DFT results

fluorinated In$_{2}$O$_{3}$(111) surface of the bixbyite phase at a F coverage of 3.4 nm⁻², reaction In* + 3 F* + HBr(g) → In vacancy + InF2Br(g) + HF(g) at a top In atom (originally bonded to 3 O and 3 F), periodic surface cell, 1.78 nm² in area
functional: RPBE//r2SCAN+rVV10
remark: r2SCAN+rVV10 missed its lab check on which materials etch
overall ΔE per removed atom: 3.05 eV

SiO/Rh(211) adsorption system
functional: rev-vdW-DF2
change in zero-point energy upon adsorption: 0.05 eV
net QTAIM charge on the adsorbate: 0.24 e
ΔΦ$_{ads}$ at an area of 1.07 nm² per adsorbate: 0.27 eV
maximum harmonic vibrational wavenumber of the adsorbate: 889 cm-1

Zn-site-doped ZnO (P63mc, [Mo]/([Mo]+[Zn]) = 6.25%, N_Mo = 2.6×10²¹ cm⁻³), neutral dopants in a periodic supercell, undoped r2SCAN lattice parameters, without SOC
functional: r2SCAN meta-GGA
remark: not checked against measurements
computed intrinsic band gap of the host material: 1.232 eV

S + Ru system (two neutral atoms in free space), lowest electronic state found, head-on collision, vs. center-of-mass energy
functional: scalar-relativistic CCSD(T)
remark: not checked against measurements
minimum interatomic separation R$_{min}$ in a collision at 1 eV: 1.608 Å
minimum interatomic separation R$_{min}$ in a collision at 3 eV: 1.547 Å
minimum interatomic separation R$_{min}$ in a collision at 10 eV: 1.417 Å
minimum interatomic separation R$_{min}$ in a collision at 30 eV: 1.239 Å
minimum interatomic separation R$_{min}$ in a collision at 100 eV: 1.004 Å
minimum interatomic separation R$_{min}$ in a collision at 1000 eV: 0.544 Å

a-InGaZnO$_{4}$ at a low density of 5.24 g/cm³, Ga atom (bonded to 4 O at 1.77 to 1.85 Å), undefected host, quenched structure no. 5
functional: r2SCAN with semicore states
remark: such values missed their lab check; a learned potential made the glass
⁷¹Ga quadrupole coupling constant (C_Q): -16.3 MHz

P_ad on free-standing ML 2H-WSe$_{2}$
functional: r2SCAN+rVV10
stable charge state at midgap Fermi level: 0.00 e

CH$_{3}$NC(CH$_{3}$)NCH$_{2}$/Ru(0001) adsorption system
functional: rev-vdW-DF2
remark: this method missed its lab check
adsorption energy E$_{ads}$ (negative = bound): -3.41 eV
formation energy taking CH$_{4}$(g), NH$_{3}$(g) and H$_{2}$(g) as reference states: 2.73 eV

gas-phase reaction Zn(iPr-amd)(C2H5) → Zn(C2H5) + iPr-amd, iPr-amd: N,N'-diisopropylacetamidinate
functional: ωB97M(2)//PBE0-D3(BJ)
remark: not checked against measurements
molar enthalpy of reaction at 298 K: 372.5 kJ mol⁻¹

a-In-Ga-O (cation ratio In:Ga = 1:1), O atom (bonded to 1 In and 2 Ga; 2.78 Å from the defect) at interstitial H (charge -1; as H on metal; nearest metals Ga at 1.6 Å, In at 1.9 Å, Ga at 2.7 Å, In at 2.9 Å and Ga at 3.0 Å)
functional: r2SCAN meta-GGA
remark: not checked against measurements; a learned potential made the glass; usually not the lowest form at this charge; without the cell's charged background, about 0.2 eV higher per unit of positive charge; with the core hole its sign may differ
ΔE$_{B}$(O 1s, initial state) with respect to the pristine-film O average: -0.29 eV
initial-state ΔBE(O 1s) vs. the same atom without the defect: -0.09 eV

an O vacancy near the interface of Al2O3 on 4H-SiC(0001), 2.9 Å into the amorphous Al2O3 from interface 1, the Si face, (0001), of 4H-SiC against Al2O3, at a site bonded to 3 Al
functional: HISS
remark: one site in one model; a metastable level in HSE06; includes a wider rearrangement of the stack; not converged with the cell's size; a lower structure may be missing; the same calculation in HSE06 missed its lab check
ε(+2/+1) − E$_{VBM}$, 4H-SiC: 3.21 eV

bare Mo(110), ordered monolayer of the thiol C8H18S (R-SH → RS* + ½ H2, R = octyl), 3.58 molecules per nm², 1 per cell
functional: r2SCAN+rVV10 on rev-vdW-DF2 geometries
remark: this kind of calculation missed its lab check; such changes were mostly too negative
work function shift ΔΦ on coating: -1.67 eV

bare (-111)-oriented monoclinic HfO$_{2}$ surface, one impact of a neutral 15 eV Ar atom, incident along the normal, aimed at a point 0.1 Å from the middle of the widest gap between the top atoms, on a line that passes 0.30 Å from O 2.0 Å below the top and 1.78 Å from Hf 1.5 Å below the top, slab at 0 K
functional: r2SCAN molecular dynamics
remark: one trajectory, not a mean
total kinetic energy of the atoms remaining at the end of the 184 fs trajectory: 3.44 eV
potential energy change at the end of the simulation (184 fs): 3.87 eV
energy lost to the surrounding solid (modeled as damping) by the end of the simulation at 184 fs: 0.50 eV